First-principles data

r2SCAN meta-GGA predicts that lithium interstitial at the As-core 90-degree Shockley partial in cubic gallium arsenide (F-43m, #216) (Burgers vector 1/6⟨112⟩, line along ⟨110⟩, glide plane (111), core structure: glide set, with the double-period reconstruction, one defect per 16.0 Å of line) has a distance from Li to its nearest atom (in the bulk, charge +1) of 2.50 Å and a Löwdin charge of Li (in the bulk, charge +1) of 0.76 e.